Q: What does DFT-PBEsol give for tetragonal In-Pd-Ni compound In$_2$PdNi [P4/mmm]?
A: The frequency of the lowest Γ-point optical mode (negative values denote imaginary frequencies) is 44.34 cm^-1.

Q: What does HSE06+D3(BJ) give for triclinic I$_8$BrCl$_3$ [P1]?
A: The volume is 38.3 A^3/atom.

Q: What does DFT-r2SCAN give for cubic rhodium copper silicide (Rh$_2$CuSi) [Fm$\bar{3}$m]?
A: The EPC constant λ is 0.145 and the electron mean free path at 300 K is 24.01 nm.

Q: What does AM05 give for WMoC2 [Amm2]?
A: The electronic density of states near the Fermi level (within about 0.2 eV) is 0.190 states/eV per atom.